| Formula | Space group | System | Theory | Distance from the Ta atom to its nearest neighbour, N (charge -1) [Å] | Distance from the Ta atom to its nearest neighbour, N (charge -3) [Å] |
|---|---|---|---|---|---|
| ScAl7N8 | Cm, No. 8 | Ta_{i} center, chemically ordered alloy | DFT-HSE06 | 2.08 | 2.09 |